PBEsol+DMFT run on orthorhombic Sc₃FeC₃ in Cmcm finished: largest lasting moment of a d shell in the paramagnet = 0.436 μB, largest instantaneous moment of a d shell = 1.745 μB
DFT (r2SCAN) run on (010)-oriented monoclinic PdNiAu₂Sn₆ surface in P2₁/c, d_slab = 12.8 Å finished: mean distance to the nearest neighbour = 2.598 Å, distance between the film's outermost nuclei = 12.15 Å, shortest distance between two atoms = 2.439 Å
r²SCAN+SOC run on (112̄0)-oriented rhombohedral SrZn₂In surface in R3m, d_slab = 6.6 Å finished: work function = 3.44 eV
TM run on rock-salt ScSe in Fm3̄m, substitutional rhodium on the scandium site, 1 out of 16 finished: density of states within about 0.4 eV of the Fermi level = 0.572 states/eV per atom
DFT (r2SCAN) run on Mg6RhBi2 in P-62m (remark: doubtful) finished: density of states within about 0.2 eV of the Fermi level = 0.249 states/eV per atom
DFT (r2SCAN) run on trigonal SrIrGaO₆ in P312 finished: lattice constant a = 5.146 Å, lattice constant c = 5.355 Å
DFT (r2SCAN) run on cubic Ti₂CoCu in Fm3̄m, substitutional zinc on the copper site, 1 out of 8 finished: density of states within about 0.4 eV of the Fermi level = 1.087 states/eV per atom
TASK run on monoclinic Zr₃S₃Se₂Te in Cm, nanosheet, 2L (remark: doubtful) finished: ionization potential = 5.34 eV
DFT-LDA run on rhombohedral Ti₂V₁₁ in R3̄m, neutral vanadium vacancy (16-fold site), 52-atom supercell, V-rich conditions (remark: doubtful: it includes the strain energy of another functional's geometry) finished: formation energy = 4.82 eV
hybrid DFT (HSE06) run on trigonal Zr₂TiMo₃N₆ in P312, neutral molybdenum vacancy (site 1 of 3), 36-atom host supercell, chemical potentials taken from the elemental phases (remark: doubtful: it includes the strain energy of another functional's geometry) finished: formation energy = 1.64 eV
TASK run on hexagonal-diamond Ge in P63/mmc finished: mean electron effective mass = 0.12 electron masses [experiment: Ge (Fd-3m): electron mass 1.64 m_e (heavy electrons (larger of two masses))]
HISS run on (100)-oriented monoclinic InGaS₂ surface in C2/c, d_slab = 11.7 Å finished: computed smallest direct gap = 0.649 eV